Calculated properties

interstitial N at the coincidence interface of Si-terminated CoSi2(111) with N-terminated wurtzite AlN(000-1), one solute atom per 1.10 nm², matched at 9:13 surface cells, rotated by 13.9°, AlN strained by 0.7% and 0.7%
functional: GGA-PBEsol
remark: not checked against measurements; an idealized interface, with no sites tried inside the AlN
segregation energy from its most stable form, which pushes one Co off its site into an interstice, in bulk CoSi2 (negative if bound) (most stable site): -2.05 eV

interstitial F at the Σ9 (221)[1-10] symmetric tilt grain boundary in fluorite CoSi2, most stable interstitial site that displaces no host atom, one solute atom per 1.27 nm²
functional: r²SCAN
remark: not checked against measurements; the two sides sheared, so it depends on the coverage
segregation energy from its most stable form, which pushes one Co off its site into an interstice, in bulk CoSi2 (negative if bound): -0.35 eV